* defect complex V_O + 2 H near the heterointerface of an amorphous SiO2 film on amorphous InGaZnO4, 3.3 angstroms inside the InGaZnO4 (amorphous) from interface 1: HISS (remark: one site in one model; shallow levels aren't counted; the passivant doesn't stay bonded at the defect; includes a wider rearrangement of the stack) stable charge with the Fermi level at the VBM of amorphous InGaZnO4 4 e, stable charge with the Fermi level at the CBM of amorphous InGaZnO4 2 e
* decomposition of adsorbed SiF4 to adsorbed SiF3 and adsorbed F on silicon-terminated tetragonal MoSi2(112) with 7.3 extra silicon atoms preadsorbed per square nanometer, simulation cell of 1.24 nm² in the surface plane: harmonic transition-state theory on RPBE//rev-vdW-DF2 (remark: the search may have missed a lower arrangement of the layer) log10 of the reaction probability per collision from the gas (300 °C) -12.8
* gas-phase dissociative ionization e⁻ + Se(NH2)(OiPr) → Se(NH2) + OiPr⁺ (rearranged) + 2 e⁻: B2GP-PLYP-D3(BJ)//ωB97X-D3(BJ) (remark: not checked against measurements) thermochemical threshold energy at 0 K 7.89 eV
* SiCl2 adsorbed on Si/Ti-terminated Ti5Si3(0001): optB88-vdW//rev-vdW-DF2 (remark: the same calculation in rev-vdW-DF2 missed its lab check; the program warned about an electronic state; some starts fell apart, so it may be short-lived) adsorption energy (negative if bound) -3.53 eV, formation energy (against HCl(g), SiH4(g) and H2(g)) -3.78 eV
* gaseous MoF5(NHtBu), name: (tert-butylamido)pentafluoromolybdenum: ωB97M-V//ωB97X-D3(BJ) change in the anion's energy on relaxing from the neutral's geometry -0.61 eV
* polar o-phase of ZrO2 (space group Pca2_1) doped with Nb at 12.5% of cation sites and charge-balanced by vacancies on 3.12% of cation sites, fully relaxed, single Zr27Nb4O64 SQS: r²SCAN mean static permittivity (at fixed strain) 28.3, static permittivity along the long axis a (at fixed strain) 23.5, static permittivity along b (at fixed strain) 29.1, static permittivity along the polar axis c (at fixed strain) 32.2
* (Ga, Mo) co-doped anatase TiO2 (2 Ga_Ti + 1 Mo_Ti in 16 f.u.), most stable configuration found, cell and ions fully relaxed, P-4m2 symmetry: r2SCAN+rVV10 (remark: not checked against measurements) share of O in the valence band edge 0.97, share of Ti in the conduction band edge 0.97
* methylated amorphous SiO2 with 2.8 × 10¹⁴ Si-CH3/cm² and 1.4 × 10¹⁴ OH/cm² (SiOCH model), reaction O-[C3H9Si]* + Ta(NtBu)(NMe2)3 → O-Ta(NtBu)(NMe2)2* + [C3H9Si]NMe2 (Ta(NtBu)(NMe2)3 = (tert-butylimido)tris(dimethylamido)tantalum) at a full inhibitor layer of (dimethylamino)trimethylsilane (bound by SiMe3(NMe2) + H* → SiC3H9* + C2H7N; 0.7 per nm²), supercell area 1.45 nm², p_gas = 10 Pa: transition-state theory on rev-vdW-DF2//r2SCAN+rVV10 (remark: not checked against measurements; from a constrained structure, not a true saddle; one patch of a glass that a learned potential made; the slab may have a lower form; with estimated vibrations) log10 of the net rate per site in s⁻¹, ignoring competing reactions (150 °C) -16.8, log10 of the net rate per site in s⁻¹, ignoring competing reactions (250 °C) -14.3, log10 of the net rate per site in s⁻¹, ignoring competing reactions (350 °C) -12.5
* amorphous WO3 with 4.1 OH/nm² (model of the native oxide on W), reaction aniline → NHPh* + H* (by N-H scission), supercell area 1.46 nm², p_gas = 10 Pa: transition-state theory on r2SCAN+rVV10 (remark: this method missed its lab check on sticking probabilities; one patch of a glass that a learned potential made; the product can fall back, so it assumes a further step that takes 1 s; with estimated vibrations) log10 of the net rate per site in s⁻¹, ignoring competing reactions (150 °C) -9.8, log10 of the net rate per site in s⁻¹, ignoring competing reactions (250 °C) -10.5, log10 of the net rate per site in s⁻¹, ignoring competing reactions (350 °C) -11.0, log10 of the net rate per site in s⁻¹, ignoring competing reactions (450 °C) -11.4
* cubic GaAs, missing arsenic atom adjacent to silicon substituting for gallium, total magnetic moment 1 μB for q = +1 and 0 μB for q = 0: HISS (remark: one charge is never the lowest (negative U); such values missed their lab check) emission width at 0 K (electron capture at charge +1) 0.21 eV
* rutile SnO2 (P42/mnm), vacancy of O next to a vacancy of Sn, charge -1, spin 1/2, about C1 symmetry, nucleus: Sn with 6 O at 1.97 to 2.10 Å, 3.82 Å from the atom with the most spin: r2SCAN on HSE06 geometries (remark: the isotropic part lacks core polarization) isotropic ¹¹⁹Sn hyperfine coupling a 28.5 MHz, axial ¹¹⁹Sn hyperfine coupling b (A∥ = a + 2b) -0.49 MHz
* gaseous SnMe2Et, name: ethyldimethyltin: CCSD(T)//ωB97X-D3(BJ) (remark: not checked against measurements) vertical ionization energy 7.13 eV, adiabatic ionization energy 6.29 eV, vertical electron affinity 1.00 eV, adiabatic electron affinity 1.65 eV, anion vertical detachment energy 2.04 eV
* the gas-phase ion-pair formation e⁻ + RhCl(CO) → Rh(CO)⁺ + Cl⁻ + e⁻: CCSD(T)//ωB97X-D3(BJ) (remark: not checked against measurements; a ground state's spin is unsure) thermochemical threshold energy at 0 K 7.62 eV
* gaseous BrCl⁻, doublet, anion of: bromine monochloride: ωB97X-D3(BJ) Br-Cl distance 2.712 Å
* gas-phase dissociation Ir(acac) → Ir + acac, acac: acetylacetonato: PBE0-D3(BJ)//ωB97X-D3(BJ) (remark: not checked against measurements; includes a large, rough spin-orbit shift) bond dissociation energy at 0 K 3.14 eV
* SiH2Cl2 adsorbed on Si-terminated NbSi2(10-12) precovered with 5.2 I per nm², simulation cell of 1.53 nm² in the surface plane: optB88-vdW//rev-vdW-DF2 (remark: the same calculation in rev-vdW-DF2 missed its lab check on clean surfaces; the surface itself rearranges; an adsorbed state may be short-lived; it binds differently on the clean surface) change in adsorption energy from the clean surface (positive if weaker) 0.15 eV
* hafnon (HfSiO4), missing oxygen atom adjacent to a missing hafnium atom, charge -3, spin 1/2, about Cs symmetry, nucleus: Si with 3 O at 1.63 Å, with the most spin: PBEsol on HSE06 geometries net spin on the atom (in its Voronoi cell) 0.585 electrons
* low-density a-InGaZnO4 (ρ = 4.75 g/cm³), O atom (bonded to 2 In and 1 Zn; 3.92 Å from the defect) at interstitial H (charge +1; as a hydroxyl; nearest metals Ga at 2.6 Å, In at 2.8 Å, Ga at 2.9 Å, Zn at 3.0 Å and Zn at 3.4 Å): r²SCAN (remark: not checked against measurements; a learned potential made the glass; without the cell's charged background, about 0.2 eV higher per unit of positive charge; with the core hole its sign may differ) initial-state O 1s binding-energy shift (relative to its element's mean in the defect-free film) 0.18 eV, initial-state O 1s binding-energy shift (relative to the same atom without the defect) 0.11 eV
* a-SiBCN containing 8 at.% H (Si28B24N54C8H10 cell), one NH3 molecule, min.-energy site, 1 cell, d(center–nearest atom) = 1.95 Å in pristine glass, min. contact d(N···B) = 1.61 Å: r2SCAN+rVV10 (remark: not checked against measurements; the glass is a bond-switching model; for the intact gas, which may also react with the glass) solution energy (from the free gas, negative if bound) -1.05 eV, zero-point correction to the solution energy 0.20 eV
* gas-phase dissociative ionization e⁻ + SnMeBr3 → SnMeBr2 + Br⁺ + 2 e⁻: CCSD(T)//ωB97X-D3(BJ) (remark: not checked against measurements) thermochemical threshold energy at 0 K 14.89 eV
* In-Ga-Zn oxide (amorphous, 5:1:6 metal atomic ratio), O atom (bonded to 3 In and 1 Ga; 3.23 Å from the defect) at an O vacancy holding one H (charge +1; as H on metal; the missing O was bonded to 2 In and 2 Zn; nearest metals Zn at 2.0 Å, In at 2.2 Å, Zn at 2.2 Å, In at 2.3 Å and Ga at 3.7 Å): HSE06 on r2SCAN geometries (remark: such values missed their lab check; a learned potential made the glass) quadrupole coupling C_Q of ¹⁷O 2.93 MHz
* amorphous Al2O3 with 7.2 OH per nm², reaction [C4H12NSi]* + Mo(cht)(CO)3 → [C4H12NSi]Mo(cht)(CO)2* + CO (Mo(cht)(CO)3 = tricarbonyl(cycloheptatriene)molybdenum) at a full inhibitor layer of bis(dimethylamino)dimethylsilane (bound by SiMe2(NMe2)2 + H* → SiC4H12N* + C2H7N; 1.8 per nm²), less one molecule per cell,, 1.11 nm² cell, gas at 10 Pa: transition-state theory on ωB97M-V//r2SCAN+rVV10 (remark: not checked against measurements; from a constrained structure, not a true saddle; one patch of a glass that a learned potential made; the constraint may raise the top; the slab has a lower form; with estimated vibrations) log10 of the rate constant of the reaction from the adsorbed state in s⁻¹ (250 °C) -2.6
* the gas-phase ion-pair formation e⁻ + SiH3(OPh) → SiH2(OPh)⁺ + H⁻ + e⁻: PBE0-D3(BJ)//ωB97X-D3(BJ) (remark: not checked against measurements) thermochemical threshold energy at 0 K 10.25 eV
* hydroxylated m-HfO2(-111) with terminal and bridging OH coverages of 2.3 and 2.3 nm⁻², surface Hf atom (bonded to 6 O, and to N of the adsorbate; 1.8 Å below the adsorbate-free surface's top heavy atom; one of 2 alike) beside the adsorbed product of the step O-H* + Hf(NEtMe)4 → O-Hf(NEtMe)3* + HNEtMe, adsorbate coverage of 0.76 per nm²: PBEsol ΔSCF on r2SCAN+rVV10 geometries (remark: its lab check passed, but had no case like this; its calibration, in a metal, may not carry over; the product may have lower forms; less sure for a transition metal in a compound) core-level Hf 4f7/2 binding energy (from the vacuum level of the adsorbate-free surface, calibrated to one measured line) 20.91 eV